First-principles data

formula	space group	case	theory	result	measured
trigonal Al4Te2SeS	P3m1	ε_biax = +0.8% in the (0001) plane	PBE+D3(BJ)	a-axis lattice constant 3.891 Å; c-axis lattice parameter 16.37 Å; D_calc 3.669 g/cm3; avg. NN distance r_NN 2.523 Å; shortest Se–neighbor distance in the first coordination shell 2.499 Å; longest Se bond length in the first coordination shell 2.499 Å	-
tetragonal InGa2AlP4	P-4m2	+4.5% axial strain in the [001] direction	DFT-PBEsol	a-axis lattice constant 3.868 Å; c-axis lattice parameter 11.65 Å; D_calc 3.861 g/cm3; avg. NN distance r_NN 2.401 Å; shortest Ga–neighbor distance in the first coordination shell 2.376 Å; longest Ga bond length in the first coordination shell 2.389 Å	-
tetragonal CdSnSSe	P4/mmm	4 GPa	DFT-PBE	a-axis lattice constant 4.034 Å; c-axis lattice parameter 5.588 Å; D_calc 6.248 g/cm3; avg. NN distance r_NN 2.794 Å; shortest Sn–neighbor distance in the first coordination shell 2.794 Å; longest Sn bond length in the first coordination shell 2.853 Å	-
hexagonal TmCo2C	P6222	-	DFT-PBE	a-axis lattice constant 4.882 Å; c-axis lattice parameter 7.178 Å	-
Ni2InSb	Fm-3m	at 4 GPa	DFT-PBEsol	a-axis lattice constant 6.240 Å; D_calc 9.677 g/cm3; avg. NN distance r_NN 2.702 Å	-
rhombohedral Bi2Sb2Se3Te3	R3m	-	PBE+D3(BJ)	a-axis lattice constant 4.206 Å; c-axis lattice parameter 58.31 Å; D_calc 7.146 g/cm3; avg. NN distance r_NN 2.982 Å; shortest Sb–neighbor distance in the first coordination shell 2.980 Å; longest Sb bond length in the first coordination shell 3.017 Å	-
MgTiGeO5	Amm2	+1.5% biaxial strain in the (100) plane	DFT-PBEsol	a-axis lattice constant 9.779 Å; b lattice parameter 3.733 Å; c-axis lattice parameter 9.877 Å; D_calc 4.141 g/cm3; avg. NN distance r_NN 1.901 Å; shortest Mg–neighbor distance in the first coordination shell 1.973 Å	-
anatase HfO2	-	-	DFT-PBEsol	a-axis lattice constant 3.973 Å; c-axis lattice parameter 10.46 Å; D_calc 8.467 g/cm3; avg. NN distance r_NN 2.048 Å; shortest O–neighbor distance in the first coordination shell 2.048 Å; longest O bond length in the first coordination shell 2.117 Å	HfO2 (tetragonal, P42/nmc): density 10.01 g/cm³ (high-temperature phase)
PtNiTe2	R3m	-	PBE+D3(BJ)	a-axis lattice constant 3.877 Å; c-axis lattice parameter 18.96 Å; D_calc 10.27 g/cm3; avg. NN distance r_NN 2.538 Å; shortest Te–neighbor distance in the first coordination shell 2.477 Å; longest Te bond length in the first coordination shell 2.610 Å	-
rhombohedral Ga3AlP3As	R3m	ε_biax = -4.5% in the (11-20) plane	DFT-PBEsol	a-axis lattice constant 3.789 Å; c-axis lattice parameter 36.40 Å; D_calc 4.288 g/cm3; avg. NN distance r_NN 2.303 Å; shortest As–neighbor distance in the first coordination shell 2.353 Å; longest As bond length in the first coordination shell 2.382 Å	-
tetragonal VFeNiSi	I-4m2	8 GPa	DFT-PBE	a-axis lattice constant 4.038 Å; c-axis lattice parameter 5.444 Å; D_calc 7.243 g/cm3; avg. NN distance r_NN 2.435 Å; shortest V–neighbor distance in the first coordination shell 2.435 Å; longest V bond length in the first coordination shell 2.855 Å	-
LaRhIn	P-62m	-	DFT-PBE	a-axis lattice constant 7.694 Å; c-axis lattice parameter 4.144 Å; D_calc 8.362 g/cm3; avg. NN distance r_NN 2.943 Å	a = 7.61, c = 4.129 Å (Fe2P type)
rhombohedral NiMn2SnO6	R3	ε_biax = -1.5% in the (0001) plane	DFT-PBE	a-axis lattice constant 5.106 Å; c-axis lattice parameter 14.17 Å; D_calc 5.968 g/cm3; avg. NN distance r_NN 1.984 Å; shortest O–neighbor distance in the first coordination shell 1.951 Å; longest O bond length in the first coordination shell 2.173 Å	-
monoclinic SbSeS	C2/m	1 GPa	PBE+D3(BJ)	a-axis lattice constant 15.76 Å; b lattice parameter 3.956 Å; c-axis lattice parameter 11.18 Å; D_calc 5.503 g/cm3; avg. NN distance r_NN 2.464 Å; shortest Se–neighbor distance in the first coordination shell 2.387 Å	-
Gd3Ni7B2	P63/mmc	-	PBE+U	a-axis lattice constant 5.120 Å; c-axis lattice parameter 14.36 Å	a = 5.115 Å (298 K)
trigonal Hg3SO6	P3121	ε_biax = +2.4% in the (0001) plane	r2SCAN+D3(BJ)	a-axis lattice constant 7.268 Å; c-axis lattice parameter 9.713 Å; D_calc 8.183 g/cm3; avg. NN distance r_NN 1.808 Å; shortest O–neighbor distance in the first coordination shell 1.475 Å; longest O bond length in the first coordination shell 2.176 Å	unstrained Hg3SO6 (schuetteite, P3121): a = 7.044, c = 10 Å; unstrained Hg3SO6 (schuetteite, P3121): density 8.18 g/cm³ (synthetic, specific gravity)